Task: estimate the DFT-LDA result for a 2D sheet of Au1 Nb1 S3 (#11) (1 layer) (remark: doubtful: the gap is so narrow that the bands may be crossed or inverted).
Answer: computed band gap 0.13 eV